Computed values

formula, space group, case, theory, remark, relaxation volume (charge 0) [Å³], slope of the formation energy with tensile biaxial strain in the (001) plane (charge 0) [meV/%], slope of the formation energy with tensile strain under uniaxial stress along [100] (charge 0) [meV/%]
IGZO, "P2/m, #10", "complex of an interstitial H atom and Li at the Zn position (H(i)–Li(Zn)), with its cations ordered, in its lowest form at each charge", r²SCAN, not checked against measurements, -0.2, 27, 2